InGaZnO4 in P2/m, #10, aluminum-on-zinc substitution neighboring a vacancy on the gallium sublattice (Al(Zn)–V(Ga)), with its cations ordered, net spin 1 μB at charge +1 and 0 μB at charge 0
functional: DD-r2SCAN
remark: one charge is never the lowest (negative U)
transition level above valence band (+1/0): 2.21 eV
transition level below conduction band (+1/0): 1.87 eV

α-quartz GeO2 in P3121, #152, nitrogen-on-oxygen substitution (N(O)), net spin 2 μB at charge +1 and 1 μB at charge 0
functional: r²SCAN
remark: the same atoms are lower as another defect; this method missed its lab check
transition level above valence band (+1/0): 0.59 eV
transition level below conduction band (+1/0): 3.63 eV

α-Al2O3 in R-3c, Be on Al's site, net spin 3 μB at charge +2 and 2 μB at charge +1
functional: DD-r2SCAN
remark: the spin is unsure
transition level above valence band (+2/+1): 1.45 eV
transition level below conduction band (+2/+1): 8.70 eV

m-ZrO2, scandium-on-zirconium substitution (Sc(Zr)), net spin 2 μB at charge +1 and 1 μB at charge 0, in a metastable form at charge 0
functional: HSE06
remark: the same atoms are lower as another defect; the host itself traps this carrier about as well
transition level above valence band (+1/0): 0.44 eV
transition level below conduction band (+1/0): 4.85 eV

4H-SiC in P63mc, #186, carbon antisite on the silicon site neighboring a vacancy on the silicon sublattice (C(Si)–V(Si)), on the hexagonal site of Si and the quasi-cubic site of Si, net spin 3 μB at charge -1 and 2 μB at charge -2
functional: r²SCAN
remark: the spin is unsure; this method missed its lab check
transition level above valence band (-1/-2): 2.00 eV
transition level below conduction band (-1/-2): 0.60 eV

cubic GaAs, beryllium-on-gallium substitution neighboring a vacancy on the arsenic sublattice (Be(Ga)–V(As)), net spin 1 μB at charge -1 and 0 μB at charge -2
functional: DD-r2SCAN
remark: one charge is never the lowest (negative U); the pair isn't bound at some charges
transition level above valence band (-1/-2): 1.10 eV
transition level below conduction band (-1/-2): 0.25 eV

cubic BAs in F-43m, #216, interstitial hydrogen (H(i)), net spin 1 μB at charge 0 and 0 μB at charge -1, in a metastable form at charge 0
functional: HISS
remark: this method missed its lab check
transition level above valence band (0/-1): 0.78 eV
transition level below conduction band (0/-1): 1.37 eV

cubic Y2O3 in Ia-3, #206, titanium-on-yttrium substitution (Ti(Y)), on the Y site with 6 O neighbours at a mean 2.28 Å, net spin 0 μB at charge +1 and 1 μB at charge 0
functional: r²SCAN
remark: this method missed its lab check
transition level above valence band (+1/0): 3.26 eV
transition level below conduction band (+1/0): 1.41 eV

C in Fd-3m, #227, substitutional palladium atom (Pd(C)), net spin 1 μB at charge +1 and 2 μB at charge 0
functional: DD-r2SCAN
remark: the spin is unsure
transition level above valence band (+1/0): 2.36 eV
transition level below conduction band (+1/0): 3.23 eV

ScAl7N8 in Cm, interstitial Ag, an ordered alloy
functional: HSE06
remark: a lower state may be missing; less sure for a partly filled d or f shell; a charge may not be stable; the carriers may be the host's own; the host's gap may be too narrow; this method missed its lab check
transition level above valence band (+2/+1): 0.06 eV
transition level below conduction band (+2/+1): 5.29 eV

Al8SbAs7 in F-43m, interstitial Zn, an ordered alloy
functional: HSE06
remark: a lower state may be missing; a charge may not be stable; this method missed its lab check
transition level above valence band (+2/+1): 0.95 eV
transition level below conduction band (+2/+1): 0.72 eV
transition level above valence band (+1/0): 1.13 eV
transition level below conduction band (+1/0): 0.53 eV

wurtzite CdSe in P63mc, interstitial Fe
functional: r2SCAN+rVV10 with HSE06 band edges
remark: a lower state may be missing; spin-orbit coupling matters here, and is left out; less sure for a partly filled d or f shell
transition level above valence band (+2/+1): 1.02 eV
transition level below conduction band (+2/+1): 0.57 eV